DFT results

Calculations on CaIr4In2Ge4 [I-42m] with DFT (r2SCAN) yield a band gap Eg neglecting spin-orbit coupling (r2SCAN) of 0.15 eV.
Calculations on triclinic C₁₇H₁₃BrClNO [P1̄, No. 2] with DFT (r2SCAN) yield a band gap Eg neglecting spin-orbit coupling (r2SCAN) of 2.84 eV.